With r2SCAN+rVV10, we obtain for the (110) surface plane of cadmium telluride (CdTe) (Pbca, #61) (9.0 Å film) a conduction band minimum below the vacuum level of 4.04 eV. In the lab, CdTe (zinc blende, F-43m) shows an electron affinity of 4.3 eV.